{"formula": "SrLa2Te2F4", "sg": "I4/mmm, #139", "xc": "SevenNet-0+D3(BJ) (machine-learned potential)", "remark": "without LO-TO splitting", "highest zone-center phonon frequency [cm-1]": 301}
{"formula": "manganese hexafluorotitanate (MnTiF6)", "sg": "R-3, #148", "xc": "MVS", "net magnetic moment [μB/atom]": 0.62}